First-principles data

DFT (r2SCAN) run on Sc8CoIn3 in No. 186 finished: mean Bader basin volume (Sc) = 13.9 Å³, mean Bader basin volume (Co) = 34.0 Å³, mean Bader basin volume (In) = 39.8 Å³
DFT (r2SCAN) run on CuSnAsS4 in No. 74, 119Sn Mössbauer spectroscopy finished: isomer shift against CaSnO3 or SnO2 (Sn) = 1.31 mm/s, quadrupole splitting (Sn) = 0.30 mm/s, field gradient Vzz (Sn) = -3.57 ×10²¹ V/m², field gradient's asymmetry (Sn) = 0.28